Calculated properties

| crystal | method | remark | dissociation energy at 0 K [eV] |
|---|---|---|---|
| gas-phase dissociation SiBr(OMe)2⁻ → Si(OMe)2 + Br⁻ | ωB97M-V//ωB97X-D3(BJ) | not checked against measurements | 0.93 |
| gas-phase F-loss channel [IrHF2]⁺ → [IrHF]⁺ + F | ωB97M-V//ωB97X-D3(BJ) | not checked against measurements | 3.65 |
| bond cleavage in isolated Si(NCO)3⁻ giving Si(NCO)2 + NCO⁻ | ωB97M-V//ωB97X-D3(BJ) | not checked against measurements | 2.55 |
| ZrF3 + NH2⁺ product channel in the gas-phase dissociation of ZrF3(NH2)⁺ | ωB97M-V//ωB97X-D3(BJ) | not checked against measurements | 5.66 |
| gas-phase dissociation SrMe⁻ → Sr + CH3⁻ | ωB97M-V//ωB97X-D3(BJ) | not checked against measurements | 2.17 |
| gas-phase dissociation Ir(PMe3)⁻ → Ir⁻ + PMe3 | ωB97M-V//ωB97X-D3(BJ) | not checked against measurements; unsure, as CCSD(T) disagrees; a ground state's spin is unsure; more diffuse functions might bind the anion more; the ion is at best metastable | 0.99 |
| reaction YI⁻(g) → Y(g) + I⁻(g) | ωB97M-V//ωB97X-D3(BJ) | not checked against measurements; an atom's spin-orbit lowering may be too small | 1.39 |
| the gas-phase dissociation HfCl4(NMe3)⁻ → HfCl3(NMe3) + Cl⁻ | ωB97M-V//ωB97X-D3(BJ) | not checked against measurements | 2.23 |
| gas-phase dissociation HfCl3(OPh)⁻ → HfCl3 + OPh⁻ | ωB97M-V//ωB97X-D3(BJ) | not checked against measurements | 3.33 |
| RuH(CO)3 + CO⁺ product channel in the gas-phase dissociation of RuH(CO)4⁺ | ωB97M-V//ωB97X-D3(BJ) | not checked against measurements | 8.71 |
| OsBr3⁻(g) → OsBr2⁻(g) + Br(g) | ωB97M-V//ωB97X-D3(BJ) | not checked against measurements | 2.79 |
| the gas-phase dissociation SbOF⁺ → SbO + F⁺ | ωB97M-V//ωB97X-D3(BJ) | not checked against measurements | 11.82 |